formula & system & theory & remark & isotropic ²⁷Al hyperfine coupling a [MHz] & axial ²⁷Al hyperfine coupling b (A∥ = a + 2b) [MHz] \\
\hline
wurtzite aluminium nitride & phosphorus atom occupying an aluminum lattice site, charge -3, spin 1/2, about C1 symmetry, nucleus: Al with 4 N at 1.86 to 1.96 Å and 1 P at 2.43 Å, 2.43 Å from the atom with the most spin & PBEsol on HSE06 geometries & this charge is never the stable one; the isotropic part lacks core polarization & 41.7 & 8.44 \\